Simulation summary

Formula, Space group, Functional, Volume [Å³ per atom]
trigonal LiLuTe2, P-3m1, r²SCAN+D3(BJ)-ATM, 27.1